{"compound": "short-circuited Mo(110)/Hf0.5Zr0.5O2(001)/Mo(110) capacitor with a polar Pca2_1 film", "system": "8 cation planes thick, ordered alloy, bcc Mo strained to fit the film, abrupt single-domain model, polarization counted from cubic fluorite, with Hf in place of all the outermost cations at its top interface, at the bottom electrode", "method": "RPBE on r2SCAN+rVV10 geometries", "remark": "the same calculation in r2SCAN+rVV10 missed its lab check; includes any change in the interface's bonding", "ferroelectric modulation of the electron barrier height (polarisation away from minus towards the electrode) [eV]": -0.06}